r2SCAN meta-GGA predicts that GaIrRhV in I$\bar{4}$m2 has a formation enthalpy of -0.60 eV atom⁻¹.
r2SCAN+rVV10 gives GaHI$_4$ in P$\bar{1}$ a formation enthalpy of -0.35 eV atom⁻¹.
r2SCAN meta-GGA predicts that Nb4Au2CN in P-3m1 has a formation enthalpy of -0.58 eV atom⁻¹.
r2SCAN meta-GGA gives GaAuCu$_6$ in P$\bar{6}$m2 a formation enthalpy of -0.06 eV atom⁻¹.
r2SCAN+U predicts that FePbAg$_2$F$_8$ in P2/m has a formation enthalpy of -2.02 eV atom⁻¹.
r2SCAN meta-GGA gives V$_3$Ti$_2$KO$_{12}$ in R$\bar{3}$c a formation enthalpy of -2.81 eV atom⁻¹.
r2SCAN+U+rVV10 gives TlPbCo2Br8 in R-3 a formation enthalpy of -0.67 eV atom⁻¹.
r2SCAN+U predicts that V$_6$KO$_{11}$ in P2$_1$ has a formation enthalpy of -2.49 eV atom⁻¹.
r2SCAN meta-GGA predicts that Pt$_3$IrMg$_4$ in P4/mmm has a formation enthalpy of -0.76 eV atom⁻¹.
r2SCAN+rVV10 predicts that Na3Tl5I8 in R-3m has a formation enthalpy of -0.98 eV atom⁻¹.
r2SCAN+rVV10 gives NbLiI$_6$ in C2/m a formation enthalpy of -0.69 eV atom⁻¹.
r2SCAN meta-GGA gives NiFeZr$_4$As$_2$ in Pm a formation enthalpy of -0.81 eV atom⁻¹.
r2SCAN meta-GGA gives SnAlAgSe$_4$ in Imma a formation enthalpy of -0.57 eV atom⁻¹.
r2SCAN meta-GGA predicts that ZrPd5Pt6 in Immm has a formation enthalpy of -0.39 eV atom⁻¹.
r2SCAN+rVV10 gives PdP$_2$S$_6$ in C2 a formation enthalpy of -0.24 eV atom⁻¹.
r2SCAN meta-GGA gives Ni$_2$Zr$_2$Si in C2/c a formation enthalpy of -0.68 eV atom⁻¹.
r2SCAN meta-GGA gives BaOCNI in Pnma a formation enthalpy of -1.54 eV atom⁻¹.
r2SCAN meta-GGA predicts that Ni$_4$Co$_5$Cr$_2$ in C2/m has a formation enthalpy of 0.11 eV atom⁻¹.
r2SCAN meta-GGA predicts that AlTm$_2$Si$_2$ in Immm has a formation enthalpy of -0.77 eV atom⁻¹.
r2SCAN+rVV10 gives Ag$_2$CeBaBr$_8$ in P$\bar{1}$ a formation enthalpy of -1.46 eV atom⁻¹.
r2SCAN meta-GGA predicts that Na2ScPuO6 in R-3 has a formation enthalpy of -2.66 eV atom⁻¹.
r2SCAN meta-GGA predicts that Pt$_5$PdAs in P4/mmm has a formation enthalpy of -0.11 eV atom⁻¹.
r2SCAN meta-GGA predicts that Ga$_6$Co$_6$Sc in Immm has a formation enthalpy of -0.30 eV atom⁻¹.
r2SCAN meta-GGA predicts that Pt$_5$Co in Amm2 has a formation enthalpy of -0.03 eV atom⁻¹.